First-principles data

HSE06 ΔSCF on r²SCAN geometries run on amorphous InGaZnO_x (In/Ga/Zn molar ratio 1/3/6), O atom (neighbours Ga at 1.94 Å (which has 4 O), Zn at 1.96 Å (4 O), Zn at 1.97 Å (4 O), Zn at 2.01 Å (3 O); 2.57 Å from the defect) at an O vacancy (charge +2; the missing O was bonded to 4 Zn; nearest metals Zn at 2.4 Å, Zn at 2.8 Å, Zn at 3.0 Å, Zn at 3.1 Å and Ga at 3.6 Å) (remark: not checked against measurements; a learned potential made the glass; includes a lasting rearrangement of the glass; without the cell's charged background, about 0.2 eV higher per unit of positive charge) finished: core-level O 1s binding-energy shift (relative to its element's mean in the defect-free film) = 0.85 eV
HSE06 ΔSCF run on amorphous In2O3 capped with amorphous HfO2, O atom (bonded to 3 In at 2.08 to 2.19 Å; 3.0 Å from the defect's centre; 3.1 Å into the amorphous In2O3 from the interface) at an In vacancy with added 3 H (charge +2; 3.5 Å into the amorphous In2O3 from the interface) in a stack (remark: atoms' shifts narrowly missed their lab check; one small model of the interface; includes a wider rearrangement of the stack) finished: core-level O 1s binding-energy shift (relative to the mean line inside the amorphous In2O3 without the defect) = -0.56 eV
r²SCAN ΔSCF on HSE06 geometries run on amorphous HfO2 on amorphous InGaZnO4, O atom (bonded to 3 Hf at 2.09 to 2.11 Å; 2.2 Å into the amorphous HfO2 from the interface) in a stack (remark: atoms' shifts narrowly missed their lab check; one small model of the interface) finished: core-level O 1s binding-energy shift (relative to the mean line inside the amorphous HfO2) = -0.14 eV
LAK ΔSCF on r²SCAN geometries run on amorphous In-Ga-Zn oxide (In:Ga:Zn = 10:1:1), O atom (neighbours In at 2.15 Å (which has 5 O), In at 2.15 Å (5 O), In at 2.16 Å (5 O), In at 2.26 Å (6 O)), defect-free, quenched sample 5 (remark: not checked against measurements; a learned potential made the glass) finished: core-level O 1s binding-energy shift (relative to its element's mean in the defect-free film) = 0.26 eV